DFT results

1. non-crystalline InGaZnO4 formed by cooling at 270 kelvin per picosecond, Zn atom (bonded to 4 O; to 5 O without the defect; 2.47 Å from the defect) at interstitial H (charge -1; as a hydroxyl; nearest metals Zn at 2.5 Å, In at 2.5 Å, In at 2.7 Å, Zn at 2.7 Å and Zn at 2.8 Å): HSE06 on r2SCAN geometries (remark: such values missed their lab check; a learned potential made the glass; the structure isn't a minimum in HSE06; it may ionize in a larger cell; metals trap two of the electrons, and in HSE06 such forms are almost never as stable as charge +1; includes a lasting rearrangement of the glass) quadrupole coupling C_Q of ⁶⁷Zn -17.5 MHz